First-principles data

We ran HSE06 on r2SCAN+rVV10 geometries on zinc- and zirconium-codoped wurtzite AlN, with 8.33% and 8.33% of cation sites occupied, respectively ((0001) film at +3% biaxial strain, one quasi-random Al40Zn4Zr4N48 cell, lowest unconstrained path found for polarization reversal in 48 formula units) (remark: not checked against measurements) and found that its energy barrier for polarization reversal is 65.8 meV per formula unit.

We ran DD-PBE0 on HSE06 geometries on B on Al's site next to B on Al's site in wurtzite AlN (space group P63mc) (charge +1, spin 1/2, about C1 symmetry, nucleus: N with 1 B at 1.60 Å and 2 Al at 1.94 to 1.96 Å, with the most spin) and found that its isotropic hyperfine parameter A_iso of ¹⁴N is 27.4 MHz, its dipolar hyperfine coupling T of ¹⁴N (A∥ = A_iso + 2T) is 37.7 MHz, its ¹⁴N nuclear quadrupole coupling constant is 4.92 MHz and its ∫(ρ↑ − ρ↓) dV over the atom's Voronoi cell is 0.806 electrons.

When the point defect Te_O in bixbyite diindium trioxide (net spin 0 μB at charge +2 and 1 μB at charge +1) is calculated with HSE06 (remark: one charge is never the lowest (negative U); from an extrapolated curve; such barriers missed their lab check, and real ones can be far lower), the classical barrier for electron capture at charge state +2 (configuration-coordinate diagram) is 0.15 eV and the activation barrier for capture of an electron at charge +2, Marcus model is 0.15 eV.

We ran r2SCAN on an O atom (bonded to 3 In and 1 Ga; 3.64 Å from the defect) at an O vacancy holding one H (charge +1; as H on metal; the missing O was bonded to 3 In and 1 Ga; nearest metals Ga at 1.9 Å, In at 2.3 Å, In at 2.6 Å, In at 2.7 Å and Ga at 3.6 Å) in non-crystalline In-Ga oxide of metal composition In:Ga = 1:1 (remark: such values missed their lab check; a learned potential made the glass; the sign means little, as η is near 1) and found that its ¹⁷O C_Q is -1.71 MHz and its asymmetry parameter of the nuclear quadrupole interaction is 0.98.

We ran rev-vdW-DF2 on the reaction AlCpI2* → AlCpI* + I* on Al/Co-terminated CoAl(110) (remark: close to its periodic image, so may depend on the cell's size) and found that its length of the breaking Al-I bond in the transition state is 4.34 angstrom, its modulus of the imaginary harmonic frequency of the transition structure on a rigid slab is 20 cm-1, its q_ads(TS), net Bader charge is -0.74 e and its ZPE correction to Ea,fwd is -0.01 eV.

When the (Sr_Hf + V_O) complex in baddeleyite-type hafnium(IV) oxide (charge -1, spin 1/2, on the O site with 3 Hf at a mean 2.08 Å, about C1 symmetry, nucleus: Sr with 6 O at 2.27 to 2.54 Å, part of the defect, 3.74 Å from the atom with the most spin) is calculated with HSE06, the f-electron spin density integrated over the atomic PAW sphere is 0.002 electrons.

When a Si atom (bonded to 4 F, and to O of the surface) of intact adsorbed SiF4 on clean (101)-oriented anatase-type TiO₂ surface (coverage 0.86 per nm²) is calculated with r2SCAN ΔSCF on r2SCAN+rVV10 geometries (remark: its lab check passed, but had no case like this; at best metastable, as a reacted form is lower), the binding energy Eb of the silicon 2p3/2 level with respect to the vacuum level of the surface without adsorbates (calibrated to one measured line) is 109.20 eV.

We ran r2SCAN+rVV10 on the reaction La-O + H2O → La-OH + H-O of one molecule with one La-O bond in La₂O₃ (amorphous) (at one 2.45 Å bond picked for a low transition state, with the attacked La bonded to 6 O, and the leaving O to 4 La at angles of 91°, 102° and 152° to the bond) (remark: this method missed its lab check on reaction energies; a learned potential made the glass; other bonds change too; the search is unsure in glasses with a metal; the attacked bond doesn't fully break) and found that its ΔGr (T = 25 °C, pi = 1 bar for every gas) is -1.10 eV, its ΔGr (T = 400 °C, pi = 1 bar for every gas) is -0.48 eV and its ΔGr (T = 900 °C, pi = 1 bar for every gas) is 0.30 eV.

We ran r2SCAN+rVV10//rev-vdW-DF2 on the reaction Ru(Me-amd)2(CO)2* → Ru(Me-amd)(CO)2* + Me-amd* on Ru(10-15) precovered with 10.6 B per nm² (1.69 nm² cell, Me-amd: N,N'-dimethylacetamidinate) (remark: the same calculation in rev-vdW-DF2 missed its lab check on clean surfaces' barriers; the surface itself rearranges; a bond is so stretched that an adsorbate may be little more than its pieces; the search may have missed a lower arrangement of the layer; only an estimate, as no saddle converged) and found that its Ea from the adsorbed reactant is 0.24 eV.

When the (Mg_Zn + V_Zn) complex in indium gallium zinc oxide (space group P2/m, #10) (with its cations ordered, net spin 1 μB at charge -1 and 0 μB at charge -2) is calculated with HISS + one-dimensional multiphonon theory with HSE06 coupling (remark: one charge is never the lowest (negative U); the carrier changes its orbital on the way; such values missed their lab check badly, and real capture can be far faster), the σn (direct multiphonon, 300 K, q = -1) is 2.5e-19 cm².

When an O vacancy with 2 La in place of 2 Hf beside it near the interface of orthorhombic HfO2(100) on amorphous SiO2 (0.3 Å into the orthorhombic HfO2 from interface 1) is calculated with HSE06 (remark: one site in one model; shallow levels aren't counted), the equilibrium defect charge state for EF at the orthorhombic HfO₂ VBM is 2 e and the preferred charge state with EF at the bottom of the conduction band of orthorhombic HfO₂ is -2 e.

When an O atom (bonded to 1 H at 0.98 Å, 2 Zn at 1.96 to 2.05 Å and 1 Hf at 2.31 Å; bonded to the added H; 0.8 Å into the amorphous InGaZn4O7 from the interface) at an O vacancy with added 2 H (charge +4; 0.5 Å into the amorphous InGaZn4O7 from the interface) in a stack of a-HfO₂ on a-InGaZn₄O₇ is calculated with r2SCAN ΔSCF on HSE06 geometries (remark: atoms' shifts narrowly missed their lab check; one small model of the interface; includes a wider rearrangement of the stack; an unsure alignment; atoms move off their sites; the passivant doesn't stay bonded at the defect; the defect has rebonded away from its first site), the defect-induced shift in the O 1s binding energy of the same atom is 2.52 eV.